DFT results

## Pb3Sn2S4Se [Imm2]
HSE06 results
lattice constant a: 4.197 Å
lattice constant b: 5.953 Å
lattice constant c: 21.24 Å